{"compound": "AgW3", "space_group": "No. 221", "system": "neutral W antisite on the Ag site, W-rich limit, 32-atom supercell", "method": "PBEsol", "ΔEf [eV]": 2.20}
{"compound": "rock-salt indium arsenide (001) surface", "system": "11.5-Å-thick slab", "method": "PBE", "average nearest-neighbor distance [Å]": 2.806, "geometric slab thickness excluding atomic radii [Å]": 8.742, "closest atom–atom distance [Å]": 2.798}
{"compound": "Mg3ZnO4", "space_group": "Pm-3m", "system": "In substituting for Zn, 1 in 4", "method": "PBE", "theoretical largest energy gap near the Fermi level [eV]": 1.516, "theoretical energy separation between the highest filled and lowest empty states [eV]": 0.000}
{"compound": "MgZn2-type CrBe2 (10-10) surface", "system": "10.9-Å-thick slab", "method": "PBE", "remark": "doubtful", "average DOS within approximately ±0.2 eV of the Fermi level [states/eV per atom]": 0.468}